RuY₃Zn₈ (R3m) / DFT (r2SCAN) / optical reflectivity R at 450 nm 50 % / optical reflectivity R at 550 nm 53 % / optical reflectivity R at 633 nm 56 % / optical reflectivity R at 650 nm 58 %
MgPt₂Sc₂Y (P3̄m1) / DFT (r2SCAN) / bandwidth of hyperbolic dispersion 0.00 eV / average interband ε₂ between 800 and 2500 nm 34
starovaite (Cu₅KO₁₃V₃) / r2SCAN+U / zz component of the K electric-field-gradient tensor in its principal axis system -0.86 ×10²¹ V/m² / asymmetry parameter of the electric field gradient at K 0.42 / absolute value of the nuclear quadrupole coupling constant of potassium 1.26 MHz / highest-frequency K NQR line 0.649 MHz
Ca₂N₄PuTi (P2/m) / DFT (r2SCAN) / DOS(EF) (with SOC) 0.19 per eV per atom
Ni₆ZnZr₂ (C2/m) / DFT (r2SCAN) / Zr-4d N(EF) per eV per Zr atom 0.70 / Ni-3d N(EF) per eV per Ni atom 0.51 / Zn-3d N(EF) per eV per Zn atom 0.018
NaCdBr3 (R-3) / hybrid DFT (HSE06) / theoretical smallest direct band-gap energy Eg,dir 4.32 eV / theoretical fundamental gap including spin–orbit effects 4.05 eV / theoretical lowest direct bandgap including spin-orbit interaction 4.17 eV
Cl₂H₂HgS (Cmc2₁) / r2SCAN+rVV10 / zz component of the H electric-field-gradient tensor in its principal axis system 1.70 ×10²¹ V/m² / asymmetry parameter of the electric field gradient at H 0.05 / absolute value of the nuclear quadrupole coupling constant of hydrogen 0.117 MHz / highest-frequency H NQR line 0.089 MHz / zz component of the S electric-field-gradient tensor in its principal axis system -10.2 ×10²¹ V/m² / asymmetry parameter of the electric field gradient at S 0.87
Ni₂PtRu (P4/mmm) / DFT (r2SCAN) / mean Ni Bader volume 10.0 Å3 / mean Ru Bader volume 13.9 Å3 / mean Pt Bader volume 15.9 Å3
Cu₂Ni₃ (R3̄m) / DFT (r2SCAN) / free-carrier plasma frequency 6.40 eV / Fermi-surface rms average of vF 3.91 ×10⁵ m/s / ρ·λ 6.33 ×10⁻¹⁶ Ω m² / minimum unscreened plasma frequency 5.83 eV / ωp,max 6.66 eV / resistivity × MFP along the best axis 5.73 ×10⁻¹⁶ Ω m²
Au₂BiGa (C2/m) / DFT (r2SCAN) / mean Au Bader volume 23.8 Å3 / mean Ga Bader volume 14.0 Å3 / mean Bi Bader volume 25.1 Å3
B₆Ho₂Re (Pbam) / DFT (r2SCAN) / mean Ho Bader volume 13.2 Å3 / mean Re Bader volume 15.3 Å3 / mean B Bader volume 9.1 Å3
TiVAu (P4/nmm) / DFT (r2SCAN) / absorption cross section per unit volume of a small sphere in water from 400 to 700 nm 9.3 μm²/μm³ / absorption cross section per unit volume of a small sphere in water from 700 to 1350 nm 3.6 μm²/μm³
MgTc2O8 (P-3m1) / r2SCAN+rVV10 / atomic volume 15.2 Å³ per atom
Au5Ge2Sb2 (C2/m) / DFT (r2SCAN) / Au–Ge nearest-neighbor distance 2.53 Å / Au–Sb nearest-neighbor distance 2.74 Å
CrCsF₆ (R3̄m) / r2SCAN+U shifted to the HSE06 gap / n(E ⊥ c) at 589 nm 1.66 / refractive index at 589 nm for light polarized along c 1.68
Au₂InMgSr (I4̄m2) / DFT (r2SCAN) / minimum Au–Au interatomic distance 2.77 Å / Au–In nearest-neighbor distance 2.80 Å / Mg–Au nearest-neighbor distance 2.80 Å / Sr–Au nearest-neighbor distance 3.41 Å